Simulation summary

Crystal, System, Method, Remark, Result
amorphous InGaZnO4 with 6.9 OH per nm², "MoO2Cl2 adsorbed on a full inhibitor layer of (dimethylamino)trimethylsilane (bound by SiMe3(NMe2) + H* → SiC3H9* + C2H7N; 3.4 per nm²), 1.16 nm² cell, gas at 10 Pa", transition-state theory on r2SCAN+rVV10, not checked against measurements; one patch of a glass that a learned potential made; the slab has a lower form; with estimated vibrations, "base-10 logarithm of the equilibrium fractional coverage of the intact adsorbate at 400 °C, without reactions -10.9"
alpha-quartz SiO2, "carbon-carbon pair (C(O)–C(Si)), charge -1, spin 1/2, about C1 symmetry, nucleus: O with 1 C at 1.42 Å and 1 Si at 1.61 Å, 2.41 Å from the atom with the most spin", r2SCAN on HSE06 geometries, this charge is never the stable one; in a test radical the isotropic part was over 25% off the all-electron value, isotropic part of the ¹⁷O hyperfine tensor -25.9 MHz; ¹⁷O anisotropic hfi parameter (A∥ − a)/2 -3.01 MHz
Ru(CH3NC(CH3)NCH2) adsorbed on Ru(0001), -, rev-vdW-DF2, -, "shortest bond from adsorbate Ru to surface Ru 2.32 angstrom; d_min(C–Ru), adsorbate C to surface Ru 2.18 angstrom; d_min(H–Ru), adsorbate H to surface Ru 1.97 angstrom; d_min(N–Ru), adsorbate N to surface Ru 2.05 angstrom; intramolecular C–H bond length of the adsorbed species 1.17 angstrom; longest C-N bond length in the adsorbate 1.46 angstrom"
FeSi-type RuSi, chromium interstitial (Cr(i)), HSE06, an unsure finite-size correction; a lower state may be missing; a charge may not be stable; this method missed its lab check on levels, free-to-bound emission linewidth at 300 K (electron capture in charge state +3) 0.16 eV
Sigma-3 (331)/(5 5 11)[1-10] asymmetric tilt grain boundary in face-centered cubic Rh, -, PBEsol, the same calculation in r2SCAN missed its lab check, GB energy 0.728 J m-2
a free-standing (011) film of 8 cation layers cut from monoclinic (P21/c) HfO2, with 1 H2O taken up on each face per 37 Å² cell, one-shot HSE06 on r2SCAN+rVV10 orbitals and geometries, the same calculation in r2SCAN+rVV10 missed its lab check, "surface energy γ (mean of both faces, relative to the crystal and free H2O at 0 K) 0.65 J m-2; [E(slab + n H2O) − E(bare slab) − n E(H2O)]/n -2.237 eV"
bare (110)-oriented molybdenum surface, "surface Mo atom (bonded to 10 Mo, and to Br of the adsorbate; level with the adsorbate-free surface's top heavy atom; one of 3 alike) beside reacted HBr (split into Br (on Mo) and H (on Mo)), θ = 0.89 nm⁻²", PBEsol ΔSCF on r2SCAN+rVV10 geometries, other products may be lower, molybdenum 3d5/2 electron binding energy below the Fermi level after calibration against a single experimental peak 227.71 eV; ΔEB(Mo 3d5/2) relative to the substrate line -0.18 eV
gas-phase ligand exchange Ti(CH3CH(CH3)O)4 + AlH3 → TiH(CH3CH(CH3)O)3 + AlH2(CH3CH(CH3)O), -, collision-limit rate theory on r2SCAN-D4//ωB97X-D3(BJ), "not checked against measurements; no saddle was found, and the real rate may be far lower; the pair may be trapped as a complex", common logarithm of an upper bound on the second-order rate coefficient in cm³ molecule⁻¹ s⁻¹ at 100 °C in the infinite-pressure limit -9.7; common logarithm of an upper bound on the second-order rate coefficient in cm³ molecule⁻¹ s⁻¹ at 200 °C in the infinite-pressure limit -9.4; common logarithm of an upper bound on the second-order rate coefficient in cm³ molecule⁻¹ s⁻¹ at 300 °C in the infinite-pressure limit -9.3; common logarithm of an upper bound on the second-order rate coefficient in cm³ molecule⁻¹ s⁻¹ at 400 °C in the infinite-pressure limit -9.3